DFT results

MoCpN(CO) adsorbed on Mo(110)
functional: optB88-vdW//rev-vdW-DF2
remark: the same calculation in rev-vdW-DF2 missed its lab check
formation energy (reference states: Mo(s), CH₄(g), H₂O(g), NH₃(g), H₂(g)): 3.31 eV

gas-phase reaction Si(CH3)3(OC(CF3)(CHC(CF3)(O))) → Si(CH3)3(OH) + CF3CCC(CF3)O
functional: rev-vdW-DF2//PBE0-D3(BJ)
remark: the same calculation in ωB97M-V missed its lab check on main-group barriers
activation enthalpy ΔH‡ at 298 K, one step: 285.3 kJ mol⁻¹

NHNH(ads) → NHN(ads) + H(ads) on the Ru(101̄5) surface
functional: harmonic transition-state theory on optB88-vdW//rev-vdW-DF2
remark: the same calculation in rev-vdW-DF2 missed its lab check on barriers
log10 of the rate constant of the forward reaction in s⁻¹ at 200 °C: 4.3
log10 of the rate constant of the forward reaction in s⁻¹ at 300 °C: 5.9
log10 of the rate constant of the forward reaction in s⁻¹ at 400 °C: 7.1
log₁₀(k_−1/s⁻¹), reverse step, per site with θ = 1 for each reacting adsorbate, T = 300 °C: 0.3
log10 of the reaction probability per incident gas molecule at 300 °C: 0.0

reaction 12 IrSi(s) + Si3H8(g) → 3 Ir4Si5(s) + 4 H2(g)
functional: optB88-vdW//rev-vdW-DF2
remark: not checked against measurements
reaction energy without zero-point or thermal corrections: -2.02 eV
reaction free energy at 200 °C with each gas at 1 bar: -3.16 eV
reaction free energy at 300 °C with each gas at 1 bar: -3.37 eV
reaction free energy at 400 °C with each gas at 1 bar: -3.58 eV

gaseous tris(tert-butyl)aluminium (Al(tBu)3), C atom (bonded to 3 H and C; one of 9 alike), isolated molecule
functional: r2SCAN+rVV10
min. C-H bond distance: 1.09 angstrom
largest bonded C–H distance: 1.10 angstrom
C–C bond length: 1.53 angstrom

cubic In₂O₃, point defect Ca(In), charge 0, spin 1/2, on the In site with 6 O at a mean 2.18 Å, about C1 symmetry, nucleus: O with 2 In at 2.16 to 2.23 Å and 1 Ca at 2.42 Å, with the most spin
functional: DD-PBE0 on HSE06 geometries
remark: a lower, rearranged state exists
isotropic ¹⁷O hyperfine constant A_iso: -38.1 MHz
b(¹⁷O) in A∥ = a + 2b: -115 MHz
¹⁷O quadrupole coupling constant: -13.5 MHz
spin-up minus spin-down electron count in the atom's Voronoi cell: 0.766 electrons

polar Pca2₁ ZrO₂ with cation-site Gd and anion-site F fractions of 6.25% and 3.12% respectively, σ = 0, Zr₃₀Gd₂O₆₂F₂ SQS (one configuration), homogeneous P reversal through P4_2/nmc
functional: HSE06 on r2SCAN+rVV10 geometries
remark: not checked against measurements
ΔE_sw (switching barrier): 37.2 meV per formula unit

amorphous In-Ga-O with In:Ga = 1:5, O atom (bonded to 2 In and 2 Ga; 3.19 Å from the defect) at an O vacancy (charge 0; the missing O was bonded to 3 Ga; nearest metals Ga at 1.4 Å, Ga at 1.5 Å, Ga at 2.3 Å, Ga at 2.7 Å and Ga at 3.4 Å)
functional: r²SCAN
remark: such values missed their lab check; a learned potential made the glass; includes a lasting rearrangement of the glass
¹⁷O C_Q: -1.91 MHz
asymmetry parameter η of the electric field gradient tensor: 0.31